Compound, Symmetry, Case, Functional, E_strained − E_unstrained [meV per atom], Mean biaxial stress (tension positive) [GPa]
orthorhombic Bi2TeO6, "Cmce, No. 64", under biaxial strain of -2% in the (100) plane, MACE-MPA-0+D3(BJ) (machine-learned potential), 7.635, -4.544